First-principles data

WZ-Al2GaInN4 layer (thickness d = 7 µm, doping N = 2 × 10¹⁵ cm⁻³) by Quantum ESPRESSO (PBE) → breakdown voltage 1730 V, log10 of the tunnelling current at breakdown 3.95 A/cm², field at which electrons ionise 10⁴ times per cm 3.15 MV/cm, holes' ionisation threshold 2.67 eV